Calculated properties

Calculations on electron attachment to an isolated InCl(NH2) molecule with dissociation into neutral InCl and the NH2⁻ anion with PBE0-D3(BJ)//ωB97X-D3(BJ) (remark: not checked against measurements) yield a thermochemical reaction threshold ΔE(0 K) of 0.39 eV. Calculations on an O monovacancy complexed with substitutional As on the Si site in α-quartz SiO2 (net spin moment: 0 μB for charge +1, 1 μB for charge 0, metastable defect configuration for charge 0) with HSE06 hybrid DFT (remark: one vibration describes it poorly; from an extrapolated curve; such values missed their lab check) yield a HR factor, q = 0, starting at the q = +1 geometry of 170. With harmonic transition-state theory on RPBE//rev-vdW-DF2, we obtain for the reaction CH* + O* → OH* + C* on Ir(111) a log10 of the forward rate constant in s⁻¹ at 200 °C, per site at unit coverages of -6.4, a log10 of the forward rate constant in s⁻¹ at 300 °C, per site at unit coverages of -2.9, a log10 of the forward rate constant in s⁻¹ at 400 °C, per site at unit coverages of -0.5 and a log10 kb (s⁻¹ per site, unit coverages) at 300 °C of 3.4. With RPBE on rescaled r2SCAN geometries, we obtain for S trapped at a vacancy of Al in CuAl2 in I4/mcm (S next to 4 Al and 2 Cu) (remark: not checked against measurements) a binding energy of interstitial sulfur to the vacancy excluding ZPE (positive for attraction) of 1.20 eV and a zero-point-corrected vacancy binding energy E_bind of interstitial S (ZPE from r2SCAN, positive when binding is favorable) of 1.21 eV. Calculations on an O atom (bonded to 1 In, 1 Ga and 2 Zn; 2.73 Å from the defect) at an O vacancy holding one H (charge +1; as H on metal; the missing O was bonded to 1 In, 2 Ga and 1 Zn; nearest metals Ga at 1.9 Å, Ga at 2.2 Å, In at 2.3 Å, Zn at 2.5 Å and Ga at 3.0 Å) in InGaZnO4 (amorphous, low density, 4.75 g/cm³) with r2SCAN meta-GGA (remark: not checked against measurements; a learned potential made the glass; without the cell's charged background, about 0.2 eV higher per unit of positive charge; with the core hole its sign may differ) yield an O 1s binding energy shift in the initial-state approximation, relative to the O mean in the pristine film of 0.95 eV and a change in the atom's initial-state O 1s binding energy on introducing the defect of 0.24 eV. Calculations on tBuNH2 adsorbed on amorphous Al2O3 with 7.2 OH per nm² (molecular adsorption, coverage 0.90 nm⁻²) with r2SCAN+rVV10 (remark: not checked against measurements; one small patch, and a learned potential made the glass; the surface is metastable, as it has a lower form) yield an adsorption energy, defined as E(adsorbate/surface) − E(surface) − E(free adsorbate) of -1.47 eV. Calculations on tin on a boron site at a coherent twin boundary (CTB) on (111) in BAs in #216 (rotation twin, q = +1, ΔE = E(defect at twin) − E(defect in bulk on the polar fault's lower-energy side)) with PBEsol on rescaled r2SCAN geometries (VASP) (remark: not checked against measurements; uncertain by about 0.005 eV from the potential step across the fault) yield a site energy at 1.1 Å from the fault center toward the anion face (hexagonal stacking) of -0.129 eV and an E_seg (cubic stacking, 1.7 Å from the fault midplane toward the cation face) of -0.054 eV. With ωB97M-V/SMD//B3LYP-D4 with no outer waters, we obtain for [In(C2H8N2)2(H2O)2]³⁺ in aqueous solution (octahedral, singlet, ligand bound by 4 amine N; ligand, in any protonation state: ethylenediamine) an orbital energy of the HOMO of -10.965 eV, an E_LUMO (possibly a diffuse state) of 0.158 eV, a solvation energy ΔE_solv in implicit solvent of -1723.9 kJ mol⁻¹ and an electric dipole moment μ (centre-of-mass origin) of 3.74 D. With r2SCAN+rVV10, we obtain for Mg-Ti co-doped h-BN-like Al0.67Sc0.33N (2.08% Mg, 2.08% Ti of cation sites), constrained to be planar (fully relaxed Al30Sc16TiMgN48 supercell, one special quasi-random structure) (remark: not checked against measurements) a ΔE relative to wurtzite of 58.5 meV per formula unit. Calculations on the reaction Hf(OiPr)4 → C12H27HfO4* + H* (by C-H scission; Hf(OiPr)4 = tetraisopropoxohafnium) at a full inhibitor layer of (dimethylamino)trimethylsilane (bound by SiMe3(NMe2) → SiC5H14N* + ½ H2; 1.9 per nm²) on clean Ru(0001) (1.57 nm² surface unit cell) with r2SCAN+rVV10 (remark: an unconfirmed saddle; the inhibitors move aside, over an unknown barrier) yield a Bader net atomic charge of the reacting C at the saddle point of -0.17 e and a Bader net atomic charge of the reacting H at the saddle point of -0.04 e. Calculations on anatase TiO2:Al,Sb (1 Al and 1 Sb at Ti sites, 8-formula-unit cell) (lowest-energy arrangement identified, zero stress, space group P-42m) with r2SCAN+rVV10 (remark: not checked against measurements) yield a mean distance between titanium and its coordinating neighbours of 1.945 Å, an effective co-ordination number of titanium of 5.9, a mean distance between aluminum and its coordinating neighbours of 1.903 Å, an effective co-ordination number of aluminum of 6, a mean distance between antimony and its coordinating neighbours of 1.972 Å and an effective co-ordination number of antimony of 6. With r2SCAN meta-GGA, we obtain for an O atom (bonded to 4 In; 2.88 Å from the defect) at an O vacancy (charge 0; the missing O was bonded to 2 In and 2 Zn; nearest metals Zn at 1.7 Å, In at 2.0 Å, In at 2.1 Å, Zn at 2.4 Å and In at 3.2 Å) in amorphous In-Ga-Zn-O (In:Ga:Zn = 1:1:2) (remark: such values missed their lab check; a learned potential made the glass) a ¹⁷O NMR quadrupolar coupling parameter C_Q of 5.27 MHz and an EFG asymmetry parameter η of 0.60. With B2GP-PLYP-D3(BJ)//ωB97X-D3(BJ), we obtain for the gas-phase dissociative ionization e⁻ + SnMe3(NH2) → SnMe3⁺ + NH2 + 2 e⁻ (remark: not checked against measurements) a thermochemical reaction threshold ΔE(0 K) of 9.56 eV. With r2SCAN+rVV10//rev-vdW-DF2, we obtain for solid Ti(C5Me5)(C6H13N2)(Me)2 (C6H13N2 has SMILES CCN=C(C)[N-]CC) (molecular crystal, space group P212121, 4 formula units per primitive cell, hypothetical packing copied from the Hf analogue) (remark: the same calculation in rev-vdW-DF2 missed its lab check on differences between like compounds) a static-lattice sublimation energy of 121.1 kJ mol⁻¹ and a sublimation enthalpy at 298 K from the static energy with a −2RT correction of 116.1 kJ mol⁻¹. Calculations on a regular Si-Si bond with added 2 H near the interface of SiO2 on Si(001) (model 2) (in the silicon, 1.9 Å away from interface 1) with HSE06 hybrid DFT (remark: one site in one model; this method missed its lab check) yield a Fermi contact coupling of 29Si at the atom carrying the most spin, charge state +1 of -724.5 MHz. With PBE0-D3(BJ)/SMD//B3LYP-D4, we obtain for OH⁻ attack on a Ge(GeH3)(SiH3)(OH)-SiH3 cluster representing SiGe with Ge–Si bond rupture in aqueous medium (associative pathway, 3 additional explicit waters, etchant concentration 1 mol/L) (remark: this method missed its lab check; ωB97M-V's barriers for Ge and SiGe are far above those from measured etch rates) a largest free energy barrier at 25 °C measured from the reactants or any preceding minimum of 87.1 kJ mol⁻¹ and a log10 of the per-bond transition state theory rate in s⁻¹ at 25 °C in 1 M etchant of -2.5. Calculations on the reaction SiHI(g) + e⁻ → SiI⁺(g) + H⁻(g) + e⁻ with ωB97M-V//ωB97X-D3(BJ) (remark: not checked against measurements) yield a thermochemical reaction threshold ΔE(0 K) of 9.41 eV. Calculations on gaseous Zr(CH2tBu)Cl3 (name: trichloro(neopentyl)zirconium) with ωB97X-D3(BJ) yield a central atom–ligand distance d(Zr–C) of 2.170 Å, a central atom–ligand distance d(Zr–Cl) of 2.333 Å, a narrowest C–Zr–Cl angle of 103 °, a maximum bond angle θ(C-Zr-Cl) of 110 °, a minimum Cl-Zr-Cl angle of 111 ° and a largest chlorine–zirconium–chlorine bond angle of 114 °. Calculations on an O atom (bonded to 4 Zn; 2.13 Å from the defect) at an O vacancy (charge 0; the missing O was bonded to 1 In and 3 Zn; nearest metals Zn at 1.7 Å, In at 1.9 Å, Zn at 1.9 Å, Zn at 2.2 Å and Zn at 3.0 Å) in amorphous In-Zn oxide (In:Zn = 1:3) with LAK on r2SCAN geometries (remark: such values missed their lab check; a learned potential made the glass; it may ionize in a larger cell) yield a ¹⁷O NMR quadrupolar coupling parameter C_Q of 2.89 MHz. Calculations on the reaction Ti(CH3)2Cp2(g) + 3 [Al(CH3)2Cl]2(g) + 13/2 H2(g) → Al3Ti(s) + 3 Al(CH3)Cl2(g) + 2 CpH(g) + 11 CH4(g) with rev-vdW-DF2 (remark: this method missed its lab check, putting depositions too far uphill) yield a ΔE_elec of reaction of -2.68 eV, a Gibbs free energy of reaction at 200 °C and 1 bar partial pressure of each gas of -5.42 eV, a Gibbs free energy of reaction at 300 °C and 1 bar partial pressure of each gas of -6.14 eV and a Gibbs free energy of reaction at 400 °C and 1 bar partial pressure of each gas of -6.81 eV. With LAK + Boltzmann transport with a constant mean free path, we obtain for Pt2Te3 in R-3m (r2SCAN structure) (remark: not checked against measurements; without dispersion, so weakly bound layers or chains may lie too far apart) a transverse orbital magnetoresistance Δρ/ρ at Bλ = 100 T nm (averaged over three axes) of 2.0 %, a transverse orbital magnetoresistance Δρ/ρ at Bλ = 1000 T nm (averaged over three axes) of 71 %, a longitudinal orbital magnetoresistance Δρ/ρ at Bℓ = 100 T nm, averaged over three axes of 2.5 % and a longitudinal orbital magnetoresistance Δρ/ρ at Bℓ = 1000 T nm, averaged over three axes of 63 %. With ωB97M-V//ωB97X-D3(BJ), we obtain for the gas-phase dissociation ScCp⁺ → Sc⁺ + Cp (remark: not checked against measurements) a reaction energy for dissociation at 0 K of 4.56 eV. With r2SCAN+rVV10, we obtain for the etch step (*Si)2(*SiH)GeH + H2O(g) → (*Si)2GeH(OH) + *SiH2 (H2O breaking the Ge-Si dimer bond) on Si0.5Ge0.5(100)-(2×1) slab with every dimer atom bonded to a single H (one Ge at the site coordinated before the step to H at 1.54 Å and Si at 2.40, 2.41 and 2.44 Å, 1.22 nm² simulation cell) (remark: one random arrangement of the alloy) a ZPE correction to the activation energy from the adsorbed state of -0.01 eV, a zero-point correction to the apparent activation barrier, measured from the separated reactants of 0.04 eV, a zero-point energy correction to the pre-reaction adsorption energy of 0.05 eV and a zero-point vibrational energy correction to the reaction energy, separated reactants to product of -0.01 eV. With ωB97M-V/C-PCM//B3LYP-D4, we obtain for the reaction of the SiO2 model cluster SiF3-OSi(OH)3 with OH⁻ and N(CH3)4⁺ in water that breaks the Si–O bond (associative mechanism, not the lowest pathway located, 3 additional explicit waters, preformed etchant complex at 1 mol/L) (remark: this method missed its lab check) a largest free energy barrier at 25 °C measured from the reactants or any preceding minimum of 79.5 kJ mol⁻¹.